With r2SCAN+rVV10, we obtain for SbPF₆ in Pm, no. 6 a F 2p orbital occupancy per atom of 5.6 and a mean energy of the filled fluorine 2p states measured from the valence band edge of -4.16 eV.

With r²SCAN, we obtain for SrLa₂Ag₃ in P4/mmm, no. 123 a shear modulus of 18.5 GPa, an elastic modulus of 48.6 GPa, a Poisson ratio of 0.32, a density ρ of 6.70 g/cc, a modulus of hydrostatic compression of 44.5 GPa and a universal anisotropy factor A_U of 0.07.